Formula, System, Functional, Remark, Result
a-InGaZnO (In:Ga:Zn = 2:3:1), "O atom (neighbours Zn at 2.03 Å (which has 5 O), In at 2.11 Å (6 O), In at 2.12 Å (5 O), In at 2.34 Å (6 O)), pristine, quenched model 7, 1 eV broadening, energies calibrated against the measured ZnO peak", r2SCAN with half a core hole, such values missed their lab check; a learned potential made the glass, "oxygen K-edge photoabsorption onset (defined by σ reaching 0.25 Mb) 531.50 eV; E_centroid (O K-edge XAS, 528–548 eV) 538.45 eV; O K-edge XANES peak energy (peak 1 of 4) 533.2 eV; O K-edge NEXAFS peak energy (2nd peak out of 4) 538.2 eV; hν at O K-edge XAS peak 3 of 4 540.1 eV; O K-edge XANES peak energy (peak 4 of 4) 544.6 eV"
amorphous phase of InGaZnO₄ (270 K/ps quench), O atom (of those within 4 Å) whose 1s level changes most at an O vacancy (charge 0), r2SCAN with a full core hole, such values missed their lab check; a learned potential made the glass; some sites may ionize in a larger cell; some sites aren't minima in HSE06; some sites include a lasting rearrangement of the glass, "mean O K-edge absorption onset over 32 sites (cross-section threshold 0.25 Mb, 1 eV broadening, calibrated to the measured ZnO peak) 531.67 eV; lowest site-resolved O K-edge NEXAFS onset (32 sites, threshold of 0.25 Mb, spectra broadened by 1 eV and calibrated to the experimental peak of ZnO) 530.55 eV; upper end of the range of oxygen K-edge onsets across 32 sites (defined at 0.25 Mb, 1 eV spectral broadening, energy axis calibrated with the measured ZnO peak) 532.74 eV; O K-edge onset std. dev. (1σ, 32 sites) 0.55 eV; average O K-edge XAS onset for the 3 atoms with 2 Ga and 1 Zn nearest neighbors (σ_abs = 0.25 Mb, 1 eV broadening, calibrated against the measured peak of ZnO) 532.40 eV; photon energy at which the O K-edge absorption cross-section rises to 0.25 Mb (mean of the 3 sites where the absorber is bonded to 2 In, 1 Ga and 1 Zn, 1 eV broadening, calibrated on the experimental ZnO peak) 531.53 eV"
a-Ga-Zn-O (cation ratio Ga:Zn = 5:1), "O atom (neighbours Ga at 1.83 Å (which has 4 O), Ga at 1.87 Å (4 O), Ga at 1.99 Å (5 O)), pristine, quenched model 4, 1 eV broadening, energies calibrated against the measured ZnO peak", r2SCAN with half a core hole, such values missed their lab check; a learned potential made the glass, "oxygen K-edge photoabsorption onset (defined by σ reaching 0.25 Mb) 532.65 eV; E_centroid (O K-edge XAS, 528–548 eV) 539.40 eV; O K-edge XANES peak energy (peak 1 of 3) 535.7 eV; O K-edge NEXAFS peak energy (2nd peak out of 3) 540.6 eV; hν at O K-edge XAS peak 3 of 3 544.5 eV"
a-InGaZnO (In:Ga:Zn = 1:4:1), "O atom (neighbours Ga at 1.86 Å (which has 4 O), Ga at 1.97 Å (5 O), In at 2.06 Å (5 O)), pristine, quenched model 3, 1 eV broadening, energies calibrated against the measured ZnO peak", r2SCAN with half a core hole, such values missed their lab check; a learned potential made the glass, "oxygen K-edge photoabsorption onset (defined by σ reaching 0.25 Mb) 532.19 eV; E_centroid (O K-edge XAS, 528–548 eV) 539.12 eV; O K-edge NEXAFS peak energy (sole peak) 536.4 eV"
amorphous In-Ga-Zn oxide (In:Ga:Zn = 3:2:1), "O atom (neighbours In at 2.10 Å (which has 6 O), Ga at 2.13 Å (5 O), In at 2.17 Å (6 O), In at 2.18 Å (5 O)), defect-free, quenched sample 3, 1 eV broadening, energy scale calibrated to ZnO's measured peak", r2SCAN with half a core hole, such values missed their lab check; a learned potential made the glass, "oxygen K-edge photoabsorption onset (defined by σ reaching 0.25 Mb) 531.64 eV; E_centroid (O K-edge XAS, 528–548 eV) 538.42 eV; O K-edge XANES peak energy (peak 1 of 2) 533.6 eV; O K-edge NEXAFS peak energy (2nd peak out of 2) 540.1 eV"
a-InGaZnO (In:Ga:Zn = 5:1:6), "mean spectrum of 8 random O atoms, pristine, quenched model 6, 1 eV broadening, energies calibrated against the measured ZnO peak", r2SCAN with half a core hole, such values missed their lab check; a learned potential made the glass, "oxygen K-edge photoabsorption onset (defined by σ reaching 0.25 Mb) 531.61 eV; E_centroid (O K-edge XAS, 528–548 eV) 538.60 eV; O K-edge XANES peak energy (peak 1 of 2) 534.3 eV; O K-edge NEXAFS peak energy (2nd peak out of 2) 537.2 eV"
amorphous In₂O₃, O atom (of those within 4 Å) whose 1s level changes most at an O vacancy (charge +2), r2SCAN with a full core hole, such values missed their lab check; a learned potential made the glass; some sites aren't minima in HSE06; some sites include a lasting rearrangement of the glass, "mean O K-edge absorption onset over 29 sites (cross-section threshold 0.25 Mb, 1 eV broadening, calibrated to the measured ZnO peak) 531.21 eV; lowest site-resolved O K-edge NEXAFS onset (29 sites, threshold of 0.25 Mb, spectra broadened by 1 eV and calibrated to the experimental peak of ZnO) 530.61 eV; upper end of the range of oxygen K-edge onsets across 29 sites (defined at 0.25 Mb, 1 eV spectral broadening, energy axis calibrated with the measured ZnO peak) 532.05 eV; O K-edge onset std. dev. (1σ, 29 sites) 0.36 eV; mean O K-edge absorption onset over the 17 sites bonded to 3 In (cross-section threshold 0.25 Mb, 1 eV broadening, calibrated to the measured ZnO peak) 531.13 eV; mean O K-edge absorption onset over the 11 sites bonded to 4 In (cross-section threshold 0.25 Mb, 1 eV broadening, calibrated to the measured ZnO peak) 531.30 eV"
a-InGaZnO (In:Ga:Zn = 2:1:2), "O atom (neighbours Zn at 1.96 Å (which has 4 O), Zn at 1.97 Å (5 O), In at 2.14 Å (5 O), In at 2.15 Å (6 O)), pristine, quenched model 7, 1 eV broadening, energies calibrated against the measured ZnO peak", LAK with a full core hole on r2SCAN geometries, such values missed their lab check; a learned potential made the glass, "oxygen K-edge photoabsorption onset (defined by σ reaching 0.25 Mb) 532.04 eV; E_centroid (O K-edge XAS, 528–548 eV) 538.76 eV; O K-edge XANES peak energy (peak 1 of 4) 533.3 eV; O K-edge NEXAFS peak energy (2nd peak out of 4) 535.2 eV; hν at O K-edge XAS peak 3 of 4 538.3 eV; O K-edge XANES peak energy (peak 4 of 4) 546.1 eV"
amorphous In-Ga oxide (In:Ga = 3:1), "O atom (neighbours Ga at 1.87 Å (which has 5 O), Ga at 1.92 Å (4 O), In at 2.33 Å (6 O), In at 2.45 Å (6 O); 1.84 Å from the defect) at an O vacancy (charge +2; the missing O was bonded to 3 In and 1 Ga; nearest metals In at 2.1 Å, Ga at 2.4 Å, In at 2.5 Å, In at 2.7 Å and Ga at 3.3 Å), 1 eV broadening, energy scale calibrated to ZnO's measured peak", LAK with a full core hole on r2SCAN geometries, such values missed their lab check; a learned potential made the glass, "oxygen K-edge photoabsorption onset (defined by σ reaching 0.25 Mb) 531.94 eV; E_centroid (O K-edge XAS, 528–548 eV) 538.75 eV; O K-edge XANES peak energy (peak 1 of 3) 533.8 eV; O K-edge NEXAFS peak energy (2nd peak out of 3) 539.2 eV; hν at O K-edge XAS peak 3 of 3 542.5 eV"
amorphous Ga₂O₃, "O atom (neighbours Ga at 1.82 Å (which has 4 O), Ga at 1.87 Å (4 O), Ga at 2.11 Å (6 O)), pristine, quenched model 5, 1 eV broadening, energies calibrated against the measured ZnO peak", r2SCAN with half a core hole, such values missed their lab check; a learned potential made the glass, "oxygen K-edge photoabsorption onset (defined by σ reaching 0.25 Mb) 532.47 eV; E_centroid (O K-edge XAS, 528–548 eV) 539.12 eV; O K-edge XANES peak energy (peak 1 of 4) 534.8 eV; O K-edge NEXAFS peak energy (2nd peak out of 4) 538.9 eV; hν at O K-edge XAS peak 3 of 4 541.3 eV; O K-edge XANES peak energy (peak 4 of 4) 546.3 eV"
a-InGaZnO (In:Ga:Zn = 2:1:3), "O atom (neighbours Zn at 2.02 Å (which has 5 O), In at 2.10 Å (5 O), In at 2.23 Å (6 O)), pristine, quenched model 4, 1 eV broadening, energies calibrated against the measured ZnO peak", LAK with a full core hole on r2SCAN geometries, such values missed their lab check; a learned potential made the glass, "oxygen K-edge photoabsorption onset (defined by σ reaching 0.25 Mb) 531.05 eV; E_centroid (O K-edge XAS, 528–548 eV) 538.02 eV; O K-edge XANES peak energy (peak 1 of 3) 532.5 eV; O K-edge NEXAFS peak energy (2nd peak out of 3) 536.5 eV; hν at O K-edge XAS peak 3 of 3 539.0 eV"
a-InGaZnO (In:Ga:Zn = 1:3:2), "O atom (neighbours Ga at 1.88 Å (which has 4 O), Ga at 1.96 Å (5 O), In at 2.20 Å (5 O), Zn at 2.37 Å (5 O)), pristine, quenched model 5, 1 eV broadening, energies calibrated against the measured ZnO peak", r2SCAN with a full core hole, such values missed their lab check; a learned potential made the glass, "oxygen K-edge photoabsorption onset (defined by σ reaching 0.25 Mb) 532.20 eV; E_centroid (O K-edge XAS, 528–548 eV) 538.70 eV; O K-edge XANES peak energy (peak 1 of 3) 533.8 eV; O K-edge NEXAFS peak energy (2nd peak out of 3) 536.4 eV; hν at O K-edge XAS peak 3 of 3 540.9 eV"
a-InGaZnO (In:Ga:Zn = 3:1:1), "O atom (neighbours In at 2.03 Å (which has 5 O), In at 2.04 Å (5 O), In at 2.16 Å (6 O); 3.88 Å from the defect) at an O vacancy (charge 0; the missing O was bonded to 1 In and 2 Ga; nearest metals In at 1.4 Å, Ga at 1.8 Å, Ga at 2.3 Å, In at 3.5 Å and In at 3.5 Å), broadened by 1 eV, energy scale aligned to the experimental peak of ZnO", r2SCAN with a full core hole, such values missed their lab check; a learned potential made the glass; it may ionize in a larger cell, "oxygen K-edge photoabsorption onset (defined by σ reaching 0.25 Mb) 531.05 eV; E_centroid (O K-edge XAS, 528–548 eV) 538.53 eV; O K-edge XANES peak energy (peak 1 of 3) 532.6 eV; O K-edge NEXAFS peak energy (2nd peak out of 3) 539.5 eV; hν at O K-edge XAS peak 3 of 3 542.1 eV"
a-In-Ga-O (cation ratio In:Ga = 1:5), "O atom (neighbours Ga at 1.88 Å (which has 4 O), Ga at 1.89 Å (5 O), Ga at 1.91 Å (5 O)), pristine, quenched model 5, 1 eV broadening, energies calibrated against the measured ZnO peak", r2SCAN with a full core hole, such values missed their lab check; a learned potential made the glass, "oxygen K-edge photoabsorption onset (defined by σ reaching 0.25 Mb) 532.95 eV; E_centroid (O K-edge XAS, 528–548 eV) 539.01 eV; O K-edge NEXAFS peak energy (sole peak) 534.7 eV"
a-Ga-Zn-O (cation ratio Ga:Zn = 1:2), "O atom (neighbours Ga at 1.89 Å (which has 4 O), Ga at 1.92 Å (4 O), Zn at 2.04 Å (4 O), Zn at 2.06 Å (4 O)), pristine, quenched model 3, 1 eV broadening, energies calibrated against the measured ZnO peak", r2SCAN with half a core hole, such values missed their lab check; a learned potential made the glass, "oxygen K-edge photoabsorption onset (defined by σ reaching 0.25 Mb) 533.14 eV; E_centroid (O K-edge XAS, 528–548 eV) 539.13 eV; O K-edge NEXAFS peak energy (sole peak) 537.9 eV"
a-Ga-Zn-O (cation ratio Ga:Zn = 1:1), "O atom (neighbours Ga at 1.83 Å (which has 4 O), Zn at 1.89 Å (4 O), Ga at 1.90 Å (5 O)), pristine, quenched model 4, 1 eV broadening, energies calibrated against the measured ZnO peak", LAK with a full core hole on r2SCAN geometries, such values missed their lab check; a learned potential made the glass, "oxygen K-edge photoabsorption onset (defined by σ reaching 0.25 Mb) 532.39 eV; E_centroid (O K-edge XAS, 528–548 eV) 538.99 eV; O K-edge XANES peak energy (peak 1 of 5) 534.2 eV; O K-edge NEXAFS peak energy (2nd peak out of 5) 536.3 eV; hν at O K-edge XAS peak 3 of 5 538.2 eV; O K-edge XANES peak energy (peak 4 of 5) 540.6 eV"
a-InGaZnO (In:Ga:Zn = 1:1:2), "O atom (neighbours Ga at 1.87 Å (which has 4 O), Zn at 1.90 Å (3 O), Zn at 2.00 Å (4 O), Zn at 2.38 Å (4 O)), pristine, quenched model 5, 1 eV broadening, energies calibrated against the measured ZnO peak", r2SCAN with a full core hole, such values missed their lab check; a learned potential made the glass, "oxygen K-edge photoabsorption onset (defined by σ reaching 0.25 Mb) 532.75 eV; E_centroid (O K-edge XAS, 528–548 eV) 538.46 eV; O K-edge XANES peak energy (peak 1 of 2) 535.3 eV; O K-edge NEXAFS peak energy (2nd peak out of 2) 546.2 eV"
a-In-Zn-O (cation ratio In:Zn = 2:1), "O atom (neighbours Zn at 1.89 Å (which has 4 O), In at 2.11 Å (6 O), In at 2.18 Å (6 O), In at 2.27 Å (6 O)), pristine, quenched model 7, 1 eV broadening, energies calibrated against the measured ZnO peak", r2SCAN with a full core hole, such values missed their lab check; a learned potential made the glass, "oxygen K-edge photoabsorption onset (defined by σ reaching 0.25 Mb) 531.94 eV; E_centroid (O K-edge XAS, 528–548 eV) 538.57 eV; O K-edge XANES peak energy (peak 1 of 3) 533.6 eV; O K-edge NEXAFS peak energy (2nd peak out of 3) 538.4 eV; hν at O K-edge XAS peak 3 of 3 543.1 eV"
a-InGaZnO (In:Ga:Zn = 1:1:4), "O atom (neighbours Zn at 1.96 Å (which has 4 O), Zn at 2.00 Å (4 O), In at 2.13 Å (5 O), In at 2.19 Å (5 O)), pristine, quenched model 5, 1 eV broadening, energies calibrated against the measured ZnO peak", r2SCAN with a full core hole, such values missed their lab check; a learned potential made the glass, "oxygen K-edge photoabsorption onset (defined by σ reaching 0.25 Mb) 531.79 eV; E_centroid (O K-edge XAS, 528–548 eV) 538.49 eV; O K-edge XANES peak energy (peak 1 of 3) 533.9 eV; O K-edge NEXAFS peak energy (2nd peak out of 3) 538.4 eV; hν at O K-edge XAS peak 3 of 3 546.0 eV"
a-InGaZnO (In:Ga:Zn = 4:2:3), "O atom (of a hydroxyl; neighbours Zn at 1.97 Å (which has 4 O), In at 2.11 Å (5 O); H at 0.967 Å; 0.97 Å from the defect) at interstitial H (charge +1; as a hydroxyl; nearest metals Zn at 2.5 Å, In at 2.6 Å, Ga at 2.6 Å, In at 3.3 Å and Ga at 3.4 Å), broadened by 1 eV, energy scale aligned to the experimental peak of ZnO", LAK with a full core hole on r2SCAN geometries, such values missed their lab check; a learned potential made the glass; includes a lasting rearrangement of the glass, "oxygen K-edge photoabsorption onset (defined by σ reaching 0.25 Mb) 533.30 eV; E_centroid (O K-edge XAS, 528–548 eV) 539.16 eV; O K-edge XANES peak energy (peak 1 of 2) 535.6 eV; O K-edge NEXAFS peak energy (2nd peak out of 2) 542.6 eV"
a-In-Zn-O (cation ratio In:Zn = 5:1), "O atom (of a hydroxyl; neighbours Zn at 2.06 Å (which has 4 O), In at 2.23 Å (6 O), In at 2.28 Å (5 O); H at 0.982 Å; 0.98 Å from the defect) at interstitial H (charge +1; as a hydroxyl; nearest metals In at 2.4 Å, Zn at 2.5 Å, In at 2.6 Å, Zn at 2.9 Å and In at 3.2 Å), broadened by 1 eV, energy scale aligned to the experimental peak of ZnO", LAK with a full core hole on r2SCAN geometries, such values missed their lab check; a learned potential made the glass, "oxygen K-edge photoabsorption onset (defined by σ reaching 0.25 Mb) 533.37 eV; E_centroid (O K-edge XAS, 528–548 eV) 539.35 eV; O K-edge XANES peak energy (peak 1 of 2) 536.1 eV; O K-edge NEXAFS peak energy (2nd peak out of 2) 545.8 eV"
amorphous Ga-Zn oxide (Ga:Zn = 2:1), "O atom (of a hydroxyl; neighbours Ga at 1.93 Å (which has 5 O), Zn at 2.08 Å (5 O), Zn at 2.16 Å (5 O); H at 0.973 Å; 0.97 Å from the defect) at interstitial H (charge +1; as a hydroxyl; nearest metals Zn at 2.4 Å, Ga at 2.4 Å, Ga at 2.5 Å, Zn at 2.6 Å and Ga at 2.7 Å), 1 eV broadening, energy scale calibrated to ZnO's measured peak", LAK with a full core hole on r2SCAN geometries, such values missed their lab check; a learned potential made the glass, "oxygen K-edge photoabsorption onset (defined by σ reaching 0.25 Mb) 534.43 eV; E_centroid (O K-edge XAS, 528–548 eV) 539.30 eV; O K-edge XANES peak energy (peak 1 of 2) 536.4 eV; O K-edge NEXAFS peak energy (2nd peak out of 2) 540.3 eV"
a-In-Ga-O (cation ratio In:Ga = 1:1), "O atom (neighbours Ga at 1.82 Å (which has 4 O), Ga at 2.08 Å (4 O), In at 2.15 Å (6 O), In at 2.27 Å (6 O); 2.36 Å from the defect) at an O vacancy (charge 0; the missing O was bonded to 1 In and 2 Ga; nearest metals In at 1.5 Å, Ga at 1.8 Å, Ga at 2.5 Å, Ga at 3.0 Å and Ga at 3.6 Å), broadened by 1 eV, energy scale aligned to the experimental peak of ZnO", r2SCAN with half a core hole, such values missed their lab check; a learned potential made the glass, "oxygen K-edge photoabsorption onset (defined by σ reaching 0.25 Mb) 531.96 eV; E_centroid (O K-edge XAS, 528–548 eV) 538.88 eV; O K-edge XANES peak energy (peak 1 of 3) 534.3 eV; O K-edge NEXAFS peak energy (2nd peak out of 3) 541.4 eV; hν at O K-edge XAS peak 3 of 3 546.3 eV"
a-Ga-Zn-O (cation ratio Ga:Zn = 1:5), "mean spectrum of 8 random O atoms, pristine, quenched model 1, 1 eV broadening, energies calibrated against the measured ZnO peak", r2SCAN with half a core hole, such values missed their lab check; a learned potential made the glass, "oxygen K-edge photoabsorption onset (defined by σ reaching 0.25 Mb) 532.38 eV; E_centroid (O K-edge XAS, 528–548 eV) 538.97 eV; O K-edge XANES peak energy (peak 1 of 2) 535.8 eV; O K-edge NEXAFS peak energy (2nd peak out of 2) 537.6 eV"